Calculated properties

Calculations on the (001) face of intermetallic BaCuGa2 (Cmcm) (thickness t = 3.5 Å) with r²SCAN+D3(BJ)-ATM yield a surface energy per unit area of 1.1 J/m2.